DFT results

Q: What does DFT (r2SCAN) give for Zr_{i} migration in cubic BAs [F-43m, cubic] (path: the lowest for long-range travel, charge 0) (remark: a doubtful electronic state; it may have changed its form; not checked against measurements)?
A: The lowest migration barrier over all orientations with uniaxial stress along [110] giving -1% strain is 2.392 eV and the lowest migration barrier over all orientations with uniaxial stress along [110] giving +1% strain is 2.264 eV.